A Ga atom (bonded to 5 O; 3.91 Å from the defect) at interstitial H (charge +1; as a hydroxyl; nearest metals Ga at 2.3 Å, In at 2.6 Å, Ga at 2.7 Å, In at 2.9 Å and In at 2.9 Å) in In-Ga-O in the amorphous phase (In:Ga at. ratio 1:5) was studied in r2SCAN (remark: not checked against measurements; a learned potential made the glass; without the cell's charged background, about 0.2 eV higher per unit of positive charge; with the core hole its sign may differ), where its initial-state contribution to the Ga 1s binding energy shift from the average over Ga atoms in the defect-free film equals 0.40 eV and its initial-state contribution to the Ga 1s binding energy shift, referenced to the same atom with no defect present equals 0.14 eV.
A Ga atom (neighbours O at 1.84, 1.90, 2.04 and 2.18 Å; H at 1.55 Å; nearest metal Ga at 2.85 Å; 1.55 Å from the defect) at an O vacancy holding one H (charge -1; as H on metal; the missing O was bonded to 3 Ga; nearest metals Ga at 1.7 Å, Ga at 1.8 Å, Ga at 2.2 Å, Zn at 2.9 Å and Ga at 3.1 Å) in amorphous Ga-Zn oxide (Ga:Zn = 2:1) was studied in r2SCAN (remark: not checked against measurements; a learned potential made the glass; metals trap two of the electrons; without the cell's charged background, about 0.2 eV higher per unit of positive charge; with the core hole its sign may differ), where its initial-state contribution to the Ga 1s binding energy shift from the average over Ga atoms in the defect-free film equals -0.11 eV and its initial-state contribution to the Ga 1s binding energy shift, referenced to the same atom with no defect present equals -0.28 eV.
Within r2SCAN, a Ga atom (neighbours O at 1.83, 1.84, 1.92 and 2.01 Å; H at 1.79 Å; nearest metal Ga at 2.99 Å; 1.79 Å from the defect) at an O vacancy with one H 2.1 Å away (charge -1; as H on metal; the missing O was bonded to 1 In and 3 Zn; the metals nearest to the vacant site are Zn at 1.6 Å, Zn at 1.9 Å, In at 2.0 Å, Zn at 2.7 Å and Zn at 3.3 Å) in amorphous In-Ga-Zn oxide (In:Ga:Zn = 3:1:1) (remark: not checked against measurements; a learned potential made the glass; it may ionize in a larger cell; metals trap two of the electrons, and in HSE06 such forms are almost never as stable as charge +1; without the cell's charged background, about 0.2 eV higher per unit of positive charge; with the core hole its sign may differ) is found to have an initial-state contribution to the Ga 1s binding energy shift from the average over Ga atoms in the defect-free film of -0.05 eV and an initial-state contribution to the Ga 1s binding energy shift, referenced to the same atom with no defect present of -0.17 eV.
Within r2SCAN, a Ga atom (bonded to 4 O; 3.56 Å from the defect) at an O vacancy (charge 0; the missing O was bonded to 4 Ga; nearest metals Ga at 2.0 Å, Ga at 2.1 Å, Ga at 2.3 Å, Ga at 2.3 Å and Ga at 3.1 Å) in a-Ga2O3 (remark: not checked against measurements; a learned potential made the glass; with the core hole its sign may differ) is found to have an initial-state contribution to the Ga 1s binding energy shift from the average over Ga atoms in the defect-free film of 0.51 eV and an initial-state contribution to the Ga 1s binding energy shift, referenced to the same atom with no defect present of 0.08 eV.
Within r2SCAN, a Ga atom (bonded to 4 O; to 5 O without the defect; 2.22 Å from the defect) at an O vacancy (charge 0; the missing O was bonded to 1 In and 2 Ga; nearest metals Ga at 1.4 Å, In at 1.9 Å, Ga at 2.2 Å, In at 3.6 Å and Ga at 3.7 Å) in In-Ga-O in the amorphous phase (In:Ga at. ratio 1:1) (remark: not checked against measurements; a learned potential made the glass; with the core hole its sign may differ) is found to have an initial-state contribution to the Ga 1s binding energy shift from the average over Ga atoms in the defect-free film of 0.24 eV and an initial-state contribution to the Ga 1s binding energy shift, referenced to the same atom with no defect present of 0.21 eV.
A Ga atom (with a share of the trapped electrons; neighbours O at 1.88, 1.88 and 1.93 Å; nearest metal Ga at 2.56 Å; 1.51 Å from the defect) at an O vacancy (charge 0; the missing O was bonded to 2 In and 2 Ga; nearest metals Ga at 1.5 Å, Ga at 1.7 Å, In at 2.5 Å, In at 2.7 Å and In at 3.6 Å) in In-Ga-O in the amorphous phase (In:Ga at. ratio 3:1) was studied in r2SCAN (remark: not checked against measurements; a learned potential made the glass; with the core hole its sign may differ), where its initial-state contribution to the Ga 1s binding energy shift from the average over Ga atoms in the defect-free film equals 0.29 eV and its initial-state contribution to the Ga 1s binding energy shift, referenced to the same atom with no defect present equals 0.09 eV.
A Ga atom (bonded to 4 O; 3.67 Å from the defect) at interstitial H (charge -1; as H on metal; nearest metals In at 1.7 Å, Ga at 2.6 Å, In at 2.8 Å, In at 3.0 Å and In at 3.4 Å) in In-Ga-O in the amorphous phase (In:Ga at. ratio 2:1) was studied in r2SCAN (remark: not checked against measurements; a learned potential made the glass; usually not the lowest form at this charge; includes a lasting rearrangement of the glass; without the cell's charged background, about 0.2 eV higher per unit of positive charge; with the core hole its sign may differ), where its initial-state contribution to the Ga 1s binding energy shift from the average over Ga atoms in the defect-free film equals 0.41 eV and its initial-state contribution to the Ga 1s binding energy shift, referenced to the same atom with no defect present equals 0.09 eV.
Within r2SCAN, a Ga atom (bonded to 4 O; 2.00 Å from the defect) at an O vacancy (charge +2; the missing O was bonded to 1 In and 2 Ga; nearest metals Ga at 2.0 Å, In at 2.4 Å, Ga at 3.0 Å, Ga at 3.1 Å and Ga at 3.2 Å) in amorphous In-Ga-Zn oxide (In:Ga:Zn = 1:2:1) (remark: not checked against measurements; a learned potential made the glass; without the cell's charged background, about 0.2 eV higher per unit of positive charge; with the core hole its sign may differ) is found to have an initial-state contribution to the Ga 1s binding energy shift from the average over Ga atoms in the defect-free film of -0.01 eV and an initial-state contribution to the Ga 1s binding energy shift, referenced to the same atom with no defect present of 0.03 eV.